Computed values

Crystal	System	Theory	Remark	in-plane surface stress τ in the direction of the 3.42 Å cell vector (positive in tension) [N/m]	Transverse surface stress (90° to the 3.42 Å cell axis, tensile > 0) [N/m]	Surface shear stress magnitude along the 3.42 Å cell vector [N/m]
free-standing (0001) film of 8 cation layers cut from layered hexagonal (P63/mmc) ZnO	3.4 x 3.4 x 4.4 Å reference cell for hkl, uncovered surfaces	r2SCAN+rVV10	not checked against measurements	2.94	2.93	0.01